Simulation summary

r2SCAN+rVV10 run on Chevrel-phase Mo3Te4(10-11)/orthorhombic ScAlN2(010) [wurtzite (10-10)] (remark: this method failed a lab check: work of separation) finished: work of separation = 1.20 J/m²
r2SCAN+rVV10 run on InSe(0001) (P63/mmc)/rhombohedral Bi2Te3(0001) finished: work of separation = 0.22 J/m², shortest distance across = 3.56 Å, interface dipole = 0.01 eV
r2SCAN+rVV10 run on Ru(0001)/CaMoO4(001) interface (remark: this method failed a lab check: a work of adhesion's change between two substrates) finished: work of separation = 1.13 J/m², work of adhesion (at most twice the metal's surface energy) = 1.13 J/m², contact angle = 131 degrees
r2SCAN+rVV10 run on AgMg(110)/ScN(001) interface (remark: this method failed its lab check) finished: work of separation = 1.02 J/m², work of adhesion (at most twice the metal's surface energy) = 1.02 J/m², contact angle = 94 degrees
r2SCAN+rVV10 run on Fm-3m Yb(100) on Fm-3m CaO(100) (remark: this method failed a lab check: work of separation) finished: work of separation = 0.73 J/m²
r2SCAN+rVV10 run on Mo(110) on Sr-ended SrMoO3(001) (cubic perovskite structure) finished: work of separation = 1.29 J/m², work of adhesion (at most twice the metal's surface energy) = 1.29 J/m², contact angle = 128 degrees, spacing = 2.40 Å
r2SCAN+rVV10 run on Fd-3m Si(110) on F-43m SiGe(110) finished: work of separation = 3.38 J/m², shortest distance across = 2.36 Å, interface dipole = 0.04 eV
r2SCAN+rVV10 run on TaN(10-11) (P-6m2)/orthorhombic GeS(100) (remark: this method failed a lab check: work of separation) finished: work of separation = 2.70 J/m²
r2SCAN+rVV10 run on monoclinic Cu6Sn5(001)/orthorhombic P(010) (remark: this method failed a lab check: work of separation) finished: work of separation = 0.76 J/m²
r2SCAN+rVV10 run on Sn(100)/BaF2(111) interface (remark: this method failed a lab check: a work of adhesion's change between two substrates) finished: work of separation = 0.33 J/m², work of adhesion (at most twice the metal's surface energy) = 0.33 J/m², contact angle = 116 degrees
r2SCAN+rVV10 run on Ag(111)/Al-ended Nb2AlC(0001) interface finished: work of separation = 2.60 J/m², work of adhesion (at most twice the metal's surface energy) = 2.48 J/m², contact angle = 0 degrees, spacing = 2.28 Å
r2SCAN+rVV10 run on monoclinic HgCdO2(100)/monoclinic Y2SiO5(10-1) finished: work of separation = 1.18 J/m², shortest distance across = 2.18 Å, interface dipole = 0.32 eV
r2SCAN+rVV10 run on hexagonal NbN(10-10)/delafossite PtCoO2(01-12) finished: work of separation = 2.71 J/m², shortest distance across = 1.96 Å, contact potential = 0.33 eV
r2SCAN+rVV10 run on cubic YSe(100)/L12 NbRh3(100) finished: work of separation = 2.77 J/m², shortest distance across = 2.89 Å, contact potential = -1.44 eV
r2SCAN+rVV10 run on tetragonal Nb4O5(100)/cubic GaAs(110) (remark: this method failed a lab check: work of separation) finished: work of separation = 2.02 J/m²
r2SCAN+rVV10 run on B1 ErAs(100)/orthorhombic Ni2Si(100) finished: work of separation = 2.19 J/m², shortest distance across = 2.28 Å, contact potential = -0.49 eV